Calculated properties

## Heusler YAg2In
HISS results
density of states within about 0.2 eV of the Fermi level: 0.262 states/eV per atom
mean Fermi velocity: 9.033 10⁵ m/s

## tetragonal magnesium germanium phosphide (MgGeP2) (space group P-4m2), uniaxial [100] strain of -1.5%
HSE03 results
calculated smallest direct gap: 0.854 eV
energy relative to the unstrained cell: 1.940 meV/atom
uniaxial stress, positive in tension: -1.825 GPa
measured: unstrained MgGeP2 (sphalerite, F-43m): band gap 2.0 eV

## tetragonal Cu2SiO4 (space group I-42d), biaxially strained by +0.8% in the (001) plane
r2SCAN meta-GGA results
remark: doubtful: two programs disagree under PBEsol
lattice constant c: 6.258 Å

## trigonal Al4AsN3 (space group P3m1)
DFT (PBEsol) results
density: 3.522 g/cm³
mean distance to the nearest neighbour: 1.960 Å
lattice constant a: 3.051 Å
lattice constant c: 13.15 Å
mean distance from the N site to its 4 nearest neighbours: 1.879 Å

## monoclinic MoO2I2 (space group C2/c), pressure: 2 GPa
vdW-DF-cx results
density of states within about 0.2 eV of the Fermi level: 0.223 states/eV per atom

## rhombohedral CrSbF6 (space group R-3)
PBEsol0 results
calculated band gap: 5.2 eV

## tetragonal CoAu3 (space group P4/mmm)
AM05 results
remark: not the ground state
density of states within about 0.2 eV of the Fermi level: 1.097 states/eV per atom
mean Fermi velocity: 2.966 10⁵ m/s
spin polarisation near the Fermi level: -72.51 %
largest spin moment on one atom: 1.778 μB

## trigonal Sc3InO6 (space group P-3m1)
SevenNet-l3i5 (machine-learned potential) results
remark: without LO-TO splitting
highest zone-center phonon frequency: 598 cm⁻¹

## cubic LiScPtSn (space group F-43m), biaxially strained by +1% in the (001) plane
DFT-LDA results
energy relative to the unstrained cell: 1.550 meV/atom
mean in-plane stress, positive in tension: 1.573 GPa

## MgCdCu2 (space group I4/mmm), on the lattice of MgAgCu2
DFT-LDA results
density of states within about 0.2 eV of the Fermi level: 0.286 states/eV per atom
mean Fermi velocity: 10.72 10⁵ m/s

## monoclinic Ag2Pb2S3 (space group C2/m)
PET-OMAD-S (machine-learned potential) results
lowest optical phonon at the zone centre (negative if imaginary): 16.98 cm⁻¹

## MgV2O5 (space group Cmcm)
DFT-LDA results
largest spin moment on one atom: 0.967 μB

## orthorhombic ordered Zn0.5Cd0.25Hg0.25S0.75Se0.25 (space group Amm2), biaxially strained by +1.5% in the (100) plane
Stillinger-Weber (force field) results
remark: without LO-TO splitting
highest zone-center phonon frequency: 426 cm⁻¹

## trigonal Hf2NbSe2Te4 (space group P3m1), uniaxial [11-20] strain of +1.5%
HSE12s results
calculated band gap: 0.0 eV

## tetragonal TaFeNiAl (space group I-4m2)
r2SCAN meta-GGA results
volume: 13 Å³ per atom

## WCu2Ni (space group P4/mmm), on the lattice of WRu2Ni
DFT (PBEsol) results
net magnetic moment: 0.6 μB per atom